Task: estimate the r²SCAN result for a Co interstitial (Co(i)) in InPd7 (No. 139).
Answer: binding energy (BE) of one additional Co atom -2.42 eV, V(host + one Co atom) − V(host) 22.3 Å^3 and change in total magnetic moment of the cell on adding one Co atom 7.64 μ_B

Task: estimate the r²SCAN result for a Co interstitial (Co(i)) in HfO2 (No. 29).
Answer: binding energy (BE) of one additional Co atom -4.22 eV, V(host + one Co atom) − V(host) 8.5 Å^3 and change in total magnetic moment of the cell on adding one Co atom 1 μ_B